DFT results

Crystal & System & Theory & Remark & Result \\
\hline
one Rh atom on free-standing pristine monolayer 1H-MoS2, at 6% biaxial tension & where it lands, in a periodic sheet of 81 atoms & r2SCAN+rVV10 & - & E$_{HOMO}$ vs. vacuum level on the side with the atom -5.57 eV; lowest unoccupied eigenvalue aligned to the electrostatic vacuum potential on the atom's side -5.32 eV \\
hydroxylated α-Al$_2$O$_3$(0001) (15.3 bridging OH per nm²) with adsorbed Al$_2$Cl$_6$ & coverage 0.73 per nm², intact & RPBE-D3//r2SCAN+rVV10 & not checked against measurements; partly dissociated, with a bond stretched by over 18% & adsorbate binding energy E$_b$ (more negative = stronger binding) -2.91 eV \\